Calculations on a (110)-oriented MgHgGeS4 surface (space group I-4) with HSE06, with the vacuum from r²SCAN yield an ionisation energy by HSE06 of 8.19 eV and an electron affinity by HSE06 of 5.54 eV. With HSE06, with the vacuum from r²SCAN+rVV10, we obtain for a (001)-oriented TlAl2AsS2 surface (space group P-4m2) an ionisation energy by HSE06 of 4.20 eV and an electron affinity by HSE06 at the most stable face of 2.36 eV. With HSE06, with the vacuum from r²SCAN+rVV10, we obtain for a (001)-oriented LiMoO3Cl surface (space group P2_1/m) an ionisation energy by HSE06 of 8.96 eV and an electron affinity by HSE06 at the most stable face of 6.70 eV. Calculations on the (001) surface of CsAs4O6F (space group C2/m) with HSE06, with the vacuum from r²SCAN+rVV10 yield an ionisation energy by HSE06 of 6.04 eV and an electron affinity by HSE06 at the most stable face of 1.77 eV.